First-principles data

PBEsol on HSE06 geometries run on SiO₂/GaN system (polar GaN orientations), model's 3 O atoms bonded to two Ga and one Si in the amorphous SiO2 in a stack (remark: atoms' shifts narrowly missed their lab check; one small model of the interface) finished: mean initial-state ΔBE(O 1s) relative to the a-SiO₂ interior average = 0.63 eV, lowest value of the initial-state O 1s core-level shift (CLS) with the mean line inside the a-SiO₂ layer taken as zero = 0.58 eV, maximum initial-state O 1s XPS chemical shift, measured from the mean peak position inside the amorphous SiO₂ = 0.73 eV
r2SCAN meta-GGA run on InGaZnO₄ in the amorphous state, 12 O atoms (those within 4 Å of the defect) at an O vacancy (charge +2; the missing O was bonded to 1 In, 1 Ga and 2 Zn; nearest metals Zn at 2.2 Å, Zn at 2.4 Å, In at 2.4 Å, Ga at 3.0 Å and In at 3.6 Å) (remark: not checked against measurements; a learned potential made the glass; includes a lasting rearrangement of the glass; without the cell's charged background, about 0.2 eV higher per unit of positive charge) finished: mean initial-state chemical shift in O 1s binding energy with respect to the same sites in the defect-free host = 0.05 eV
r2SCAN meta-GGA run on a-InGaZnO (In:Ga:Zn = 2:1:2), 13 O atoms (those within 4 Å of the defect) at interstitial H (charge -1; as H on metal; nearest metals Zn at 1.8 Å, In at 1.8 Å, Zn at 3.0 Å, Ga at 3.0 Å and In at 3.0 Å) (remark: not checked against measurements; a learned potential made the glass; usually not the lowest form at this charge; includes a lasting rearrangement of the glass; without the cell's charged background, about 0.2 eV higher per unit of positive charge) finished: mean initial-state chemical shift in O 1s binding energy with respect to the same sites in the defect-free host = 0.00 eV
r2SCAN meta-GGA run on amorphous In-Ga-Zn oxide (In:Ga:Zn = 4:1:1), 12 O atoms (those within 4 Å of the defect) at an O vacancy (charge +2; the missing O was bonded to 4 In; nearest metals In at 2.3 Å, In at 2.3 Å, In at 2.5 Å, In at 2.6 Å and Ga at 3.7 Å) (remark: not checked against measurements; a learned potential made the glass; without the cell's charged background, about 0.2 eV higher per unit of positive charge) finished: mean initial-state chemical shift in O 1s binding energy with respect to the same sites in the defect-free host = 0.42 eV